Calculated properties

| Compound | Symmetry | System | Theory | Result |
|---|---|---|---|---|
| magnesium cadmium telluride (MgCdTe2) | R3m, #160 | - | DFT (PBE) | E_f -0.67 eV atom⁻¹ |
| alpha-BeCl2 | Ibam, #72 | -2% equibiaxial strain in (100) | r²SCAN+D3(BJ) | ΔE vs. the undeformed cell 2.719 meV/atom; average in-plane normal stress (+ tensile, − compressive) -1.020 GPa |
| Si3Ge2C3 | Cmm2, #35 | -0.75% equibiaxial strain in (001) | DFT (PBE) | mean atomic volume 13.4 A^3/atom |
| CSiO4 | F-43m, #216 | - | r2SCAN meta-GGA | ρ 2.173 g/cc; mean nearest-neighbor separation 1.403 Å; a-axis length 6.827 Å; average nearest-neighbor distance at the 4-coordinate C site 1.365 Å |
| ZrCuPb | P63/mmc | +1.2% biaxial strain in the (0001) plane | DFT (PBE) | a-axis length 4.645 Å; unit-cell parameter c 6.436 Å; ρ 9.996 g/cc; mean nearest-neighbor separation 2.830 Å; shortest Cu–X distance (X in the first shell) 2.682 Å; maximum distance from Cu to its first-shell neighbors 2.682 Å |
| Na3AlCSe | Ima2, #46 | - | DFT (PBEsol) | maximum distance from Se to its first-shell neighbors 3.233 Å |
| cadmium iodide (CdI2) | - | ultrathin sheet | DFT (PBE) | calculated smallest direct gap 2.662 eV |
| BaSnO2 | P4mm | - | DFT-LDA | elastic stiffness constant C33 64.54 GPa; elastic stiffness constant C44 44.13 GPa; isotropic Poisson ratio (VRH) 0.296 |